Lu3HfN4 (space group Cmmm) / PBEsol / mean density of states in a window of roughly ±0.4 eV centred on EF 0.144 states/eV per atom
orthorhombic ZrMoGe (space group #62) / PET-MAD-S 1.6 (machine-learned potential) / enthalpy of formation -0.65 eV/atom
Hf2TiMo3N6 (space group P1) / HSE06 / mean density of states in a window of roughly ±0.4 eV centred on EF 0.215 states/eV per atom
orthorhombic La2Cu2O5 (space group #55), Be replacing Cu, 1 of 8 replaced / HISS / mean density of states in a window of roughly ±0.4 eV centred on EF 0.171 states/eV per atom